Computed values

| Compound | Symmetry | Theory | Computed bandgap [eV] |
|---|---|---|---|
| CuPt2Se4 | P2/m | DFT-HSE06 | 0.44 |
| Bi15Mg32VO72 | P3 | DFT-HSE06 | 2.80 |